First-principles data

With r2SCAN, we obtain for a (001)-oriented HfTaNb surface (space group P4/nmm) an E_vac − E_F of 3.28 eV.
With r2SCAN, we obtain for Hf5Al3C (space group P6_3/mcm) a K_0 of 125 GPa.
Calculations on PaFeAl (space group P-62m) with r2SCAN yield a crystal density of 10.02 g/cm3, an E_hull (compound itself excluded from the hull) of 108 meV atom⁻¹, an E_coh of 5.11 eV atom⁻¹ and a DOS at the Fermi level of 0.87 per eV per atom.
Calculations on a (101)-oriented Mg2Cd2TeSe3 surface (space group C2) with r2SCAN yield a surface formation energy of 0.40 J/m^2.
With r²SCAN+U, we obtain for Co16SiO3(CO3)15 (space group R32) a maximum local magnetic moment of 2.64 Bohr magnetons, a saturation magnetisation μ_0M_s of 0.00 T and an energy advantage of parallel spin alignment over the best alternative arrangement of -7 meV per magnetic atom.
Calculations on Ni3O2(O2)3 (space group R-3) with r2SCAN yield a volume of 9.1 Å³ per atom.
Calculations on Li2ZnSiTe4 (space group I-42m) with the study of doping limits (r²SCAN, against HSE06's band edges) yield an upper limit of the Fermi level under n-type doping, measured down from the CBM of 0.79 eV, a p-type pinning level E_pin − E_VBM of 0.49 eV and a max(n-type doping limit below CBM, p-type doping limit above VBM) of 0.79 eV.
With r2SCAN, we obtain for the (100) surface of Gd3AlO (space group Pm-3m) a surface formation energy of 1.06 J/m^2.